Task: estimate the hybrid DFT (HSE06) result for polar orthorhombic (Pca21) HfO2 with Y on 3.12% of the cation sites and Nb on 3.12% of the cation sites (zero stress, one Hf30YNbO64 special quasirandom structure (SQS)) (remark: not checked against measurements).
Answer: a 5.251 Å, b 5.039 Å and cell parameter c 5.067 Å

Q: What does DFT (LDA) give for a periodic stack of TiO2 and SnO2 (001) layers sharing one rutile lattice (1 and 1 cation planes in turn, stress-free, space group Cmm2, the ideal rutile cell's axes a ≤ b) (remark: not checked against measurements)?
A: The lattice constant a is 4.653 Å, the lattice constant b is 4.653 Å, the unit-cell edge length c is 3.051 Å, the cell volume per formula unit is 33.03 Å^3 and the maximum deviation of the cell angles from 90° is 0.3 °.